Computed values

According to optB88-vdW//rev-vdW-DF2, Rh(acac)3 adsorbed on Rh(211) precovered with 5.6 NH per nm² (1.78 nm² cell, acac: acetylacetonate) (remark: the same calculation in rev-vdW-DF2 missed its lab check on clean surfaces; it binds differently on the clean surface) has an adsorption energy penalty vs. the clean surface (positive = weaker binding) of 1.30 eV. At the r2SCAN+rVV10//rev-vdW-DF2 level, Ni(iPr-dad)2 adsorbed on Ni/Si-terminated NiSi(111) precovered with 2.6 Si per nm² (1.54 nm² cell, iPr-dad: 1,4-diisopropyl-1,4-diazabutadiene) (remark: the same calculation in rev-vdW-DF2 missed its lab check on clean surfaces; it binds differently on the clean surface) shows an adsorption energy penalty vs. the clean surface (positive = weaker binding) of 0.29 eV. At the rev-vdW-DF2 level, Si3H8 adsorbed on Si-terminated IrSi(011) (axes b < a < c) precovered with 2.5 CH2CHCH2 per nm² (periodic surface cell of 1.57 square nanometres) (remark: this method missed its lab check on clean surfaces; it may split as it lands; an adsorbed state may be short-lived; it binds differently on the clean surface) shows an adsorption energy penalty vs. the clean surface (positive = weaker binding) of 0.16 eV. According to rev-vdW-DF2, SiH₄ on Si-terminated TaSi₂(101̄2) with 3.9 preadsorbed N(CH₃)₂ per nm² (periodic surface cell of 1.53 square nanometres) (remark: this method missed its lab check on clean surfaces; the layer rearranges into a higher form than its reference, and a lower one may exist; an adsorbed state may be short-lived) has an adsorption energy penalty vs. the clean surface (positive = weaker binding) of 0.57 eV. At the RPBE//rev-vdW-DF2 level, HCOO adsorbed on Ir(111) precovered with 1.9 (Cp) per nm² (1.61 nm² cell) (remark: the same calculation in rev-vdW-DF2 missed its lab check on clean surfaces; the layer has a lower arrangement that the search missed; the clean surface's cell may differ in width) shows an adsorption energy penalty vs. the clean surface (positive = weaker binding) of 0.26 eV. According to rev-vdW-DF2, SiH₃Cl adsorbed at 13.4 Si nm⁻² precoverage on the Ni-terminated δ-Ni₂Si(100) surface (axes b<a<c) (periodic surface cell of 1.05 square nanometres) (remark: this method missed its lab check on clean surfaces; it may split as it lands; it binds differently on the clean surface) has an adsorption energy penalty vs. the clean surface (positive = weaker binding) of 1.45 eV. According to optB88-vdW//rev-vdW-DF2, SiH2I adsorbed on Si-terminated NbSi2(10-12) precovered with 9.1 Cl per nm² (1.53 nm² cell) (remark: the same calculation in rev-vdW-DF2 missed its lab check on clean surfaces; the surface itself rearranges; the layer rearranges into a higher form than its reference, and a lower one may exist; a bond is so stretched that an adsorbate may be little more than its pieces; the layer has a lower arrangement that the search missed; the search may have missed a lower arrangement of the layer; may include a further rebuilding of the surface; the clean surface was searched harder than the layer) has an adsorption energy penalty vs. the clean surface (positive = weaker binding) of 0.82 eV. According to rev-vdW-DF2, Rh(CH2CHCH2)(CO) adsorbed on Si-terminated MnP-type RhSi(011) (axes b < a < c) precovered with 6.3 Cl per nm² (1.58 nm² cell) (remark: this method missed its lab check on clean surfaces; it binds differently on the clean surface) has an adsorption energy penalty vs. the clean surface (positive = weaker binding) of 0.41 eV. According to r2SCAN+rVV10//rev-vdW-DF2, Si3H8 adsorbed on Si-terminated CoSi2(111) precovered with 2.7 Me-amd per nm² (1.49 nm² cell, Me-amd: N,N'-dimethylacetamidinate) (remark: the same calculation in rev-vdW-DF2 missed its lab check on clean surfaces; the layer has a lower arrangement that the search missed; the clean surface's cell may differ in width) has an adsorption energy penalty vs. the clean surface (positive = weaker binding) of -0.02 eV. At the optB88-vdW//rev-vdW-DF2 level, SiHI₂ on the Si-terminated (112) surface of tetragonal MoSi₂ bearing 1.8 C₆H₆ species per nm² (periodic surface cell of 1.65 square nanometres) (remark: the same calculation in rev-vdW-DF2 missed its lab check on clean surfaces; an adsorbed state may be short-lived; the clean surface's cell may differ in width) shows an adsorption energy penalty vs. the clean surface (positive = weaker binding) of 0.03 eV. At the RPBE//rev-vdW-DF2 level, Mo((CH3)3CN)2Cl2 adsorbed on Mo(110) precovered with 11.4 Si per nm² (periodic surface cell of 1.75 square nanometres) (remark: the same calculation in rev-vdW-DF2 missed its lab check on clean surfaces; the surface itself rearranges; an adsorbed state may be short-lived; it may split as it lands; the clean surface was searched harder than the layer) shows an adsorption energy penalty vs. the clean surface (positive = weaker binding) of 2.63 eV. At the r2SCAN+rVV10//rev-vdW-DF2 level, a Si₃H₈ adsorbate on Si-terminated Mo₃Si(110) bearing 7.4 Br atoms nm⁻² (periodic surface cell of 1.35 square nanometres) (remark: the same calculation in rev-vdW-DF2 missed its lab check on clean surfaces; it may split as it lands; it binds differently on the clean surface) shows an adsorption energy penalty vs. the clean surface (positive = weaker binding) of 1.86 eV. At the RPBE//rev-vdW-DF2 level, HCOO on the Ru(0001) surface at a 2,4-dimethylpentadienyl precoverage of 1.3 nm⁻² (1.59 nm² cell, dmpd: 2,4-dimethylpentadienyl) (remark: the same calculation in rev-vdW-DF2 missed its lab check on clean surfaces; the clean surface's cell may differ in width) shows an adsorption energy penalty vs. the clean surface (positive = weaker binding) of -0.01 eV. At the optB88-vdW//rev-vdW-DF2 level, Ni(iPr-amd)2 adsorbed on Al/Ni-terminated NiAl(110) precovered with 2.4 CH3 per nm² (1.64 nm² cell, iPr-amd: N,N'-diisopropylacetamidinate) (remark: the same calculation in rev-vdW-DF2 missed its lab check on clean surfaces; it binds differently on the clean surface) shows an adsorption energy penalty vs. the clean surface (positive = weaker binding) of -0.36 eV. At the RPBE//rev-vdW-DF2 level, Al(CH3CH(CH2)CH3)3 adsorbed on Al/Sc-terminated Al3Sc(111) precovered with 6.9 Br per nm² (periodic surface cell of 2.03 square nanometres) (remark: the same calculation in rev-vdW-DF2 missed its lab check on clean surfaces; it binds differently on the clean surface) shows an adsorption energy penalty vs. the clean surface (positive = weaker binding) of 0.26 eV. At the rev-vdW-DF2 level, AlH(CH₃)₂ adsorption on Al-terminated θ-phase CuAl₂(001) bearing 2.2 preadsorbed 1,1,1,5,5,5-hexafluoroacetylacetonate ligands per nm² (1.83 nm² cell, hfac: hexafluoroacetylacetonate) (remark: this method missed its lab check on clean surfaces; the layer rearranges into a lower form than its reference; the search may have missed a lower arrangement of the layer; the clean surface's cell may differ in width) shows an adsorption energy penalty vs. the clean surface (positive = weaker binding) of 0.09 eV.